Calculated properties

compound	space group	case	experiment	functional	result
PdZrWS<sub>6</sub>	Cm	sulfur-site bismuth (Bi<sub>S</sub>) (site 3 of 6), 1 of 18 replaced	-	PBE+D3(BJ)	substitution energy 1.05 eV
cubic aluminum nitride	F-43m	(110) surface, 6.2 Å thin film	bulk AlN (zincblende, F-43m): band gap = 5.4 eV (indirect)	HSE	computed band gap 3.75 eV
GaSe (gallium(II) selenide)	-	nanosheet	-	HSE06@PBE	electron affinity 3.31 eV
CdMgTe<sub>2</sub>	I-42d	-	-	GGA-PBE	highest zone-centre vibration of the computed cell 247.2 cm⁻¹
Hf<sub>2</sub>TiCN<sub>2</sub>	P3m1	-	-	optB88-vdW	density of states within about 0.4 eV of the Fermi level 0.292 states/eV per atom
ZrSiO<sub>4</sub> (zirconium orthosilicate)	I-4m2	(100) surface, 7.4 Å thin film	-	GGA-PBEsol	electron affinity 2.64 eV
TaTi<sub>3</sub>Si<sub>4</sub>	Pmmm	tantalum-site tungsten (W<sub>Ta</sub>), 1 of 4 replaced	-	GGA-PBEsol	substitution energy 0.65 eV
PdSeS	P21/c	neutral Pd vacancy (site 2 of 2), 24-atom cell, from the pure elements	-	rev-vdW-DF2	defect formation energy 1.36 eV
MnGaGe	P4/nmm	-	ordered moment = 1.66 μB (Cu2Sb type, for Mn, M(I) site)	r²SCAN	density of states within about 0.2 eV of the Fermi level 0.502 states/eV per atom; spin polarisation near the Fermi level -7.28 %; largest spin moment on one atom 3.032 μB
MnCoPt<sub>3</sub>Ni<sub>3</sub>	P4mm	platinum-site iron (Fe<sub>Pt</sub>) (next to 4 Co, 4 Ni and 4 Pt), x_Fe = 8.33%	-	GGA-PBEsol	density of states within about 0.4 eV of the Fermi level 1.179 states/eV per atom; spin polarisation near the Fermi level -33.62 %; net spin moment of the cell 34.94 μB; largest spin moment on one atom 3.381 μB
WTeS	C2/m	nanosheet, 2 monolayers	-	vdW-DF2	cleavage energy 0.29 J/m2
Al<sub>6</sub>P<sub>3</sub>Sb<sub>2</sub>As	C2	(100) surface, 6.1 Å thin film	-	GGA-PBE	electron affinity 4.91 eV